Simulation summary

## 2H-AlN, Co(Al) defect, charge -1, spin 3/2, about C3v symmetry, nucleus: Al with 4 N at 1.89 Å, 4.99 Å from the atom with the most spin
PBEsol on HSE06 geometries results
²⁷Al CQ: 0.47 MHz
Voronoi atomic spin population ρ: 0.002 electrons

## α-Al2O3 (space group R-3c), La on Al's site next to Y on Al's site, charge -1, spin 1/2, about C1 symmetry, nucleus: Al with 6 O at 1.80 to 1.99 Å, 4.72 Å from the atom with the most spin
DFT-HSE06 results
²⁷Al CQ: -5.89 MHz
asymmetry parameter of the electric-field-gradient (EFG) tensor: 0.38
Voronoi atomic spin population ρ: 0.009 electrons
local s-channel spin population (PAW-sphere projection): 0.005 electrons
site-projected net spin of p character (PAW sphere): 0.003 electrons
d-projected spin magnetization within the atom's PAW sphere: 0.001 electrons